First-principles data

At the DD-PBE0 on HSE06 geometries level, Mg_{Zn}–v_{Zn} in wurtzite zinc oxide (space group P63mc) (charge 0, spin 1, about C1 symmetry, nucleus: Zn with 4 O at 1.93 to 2.01 Å, 3.97 Å from the atom with the most spin) shows a quadrupole coupling eQVzz/h of ⁶⁷Zn of 16.8 MHz and a net spin on the atom (in its Voronoi cell) of 0.009 electrons.